| Crystal | Case | Method | Remark | Initial-state O 1s binding energy relative to the average for oxygen in the defect-free film [eV] | Initial-state contribution to the O 1s binding energy shift, referenced to the same atom with no defect present [eV] |
|---|---|---|---|---|---|
| low-density amorphous InGaZnO4 (4.75 g/cm³) | O atom (bonded to 2 In and 1 Ga; to 3 In and 1 Ga without the defect; 2.97 Å from the defect) at interstitial H (charge -1; as a hydroxyl; nearest metals Ga at 2.4 Å, Zn at 2.5 Å, In at 2.5 Å, Zn at 3.0 Å and In at 3.0 Å) | DFT-r2SCAN | not checked against measurements; a learned potential made the glass; it may ionize in a larger cell; metals trap two of the electrons, and in HSE06 such forms are almost never as stable as charge +1; without the cell's charged background, about 0.2 eV higher per unit of positive charge; with the core hole its sign may differ | 0.13 | -0.27 |